Simulation summary

amorphous InGaZnO4 with a low mass density of 5.24 g cm⁻³, O atom (bonded to 2 In and 1 Zn; 3.54 Å from the defect) at interstitial H (charge -1; as a hydroxyl; nearest metals Ga at 2.4 Å, Zn at 2.8 Å, In at 2.9 Å, Ga at 3.0 Å and Ga at 3.2 Å) by HSE06 on r2SCAN geometries (remark: such values missed their lab check; a learned potential made the glass; it may ionize in a larger cell; metals trap two of the electrons, and in HSE06 such forms are almost never as stable as charge +1; includes a lasting rearrangement of the glass) -> C_Q (e²qQ/h) of ¹⁷O 4.59 MHz